Computed values

Within LAK on r2SCAN geometries, a Zn atom (bonded to 4 O at 1.89 to 2.05 Å) (the higher in coupling of 2 such) in amorphous InGaZnO4 of low density (4.75 g/cm³) (defect-free, quenched sample 5) (remark: such values missed their lab check; a learned potential made the glass) is found to have a ⁶⁷Zn quadrupolar coupling constant C_Q of 23.8 MHz.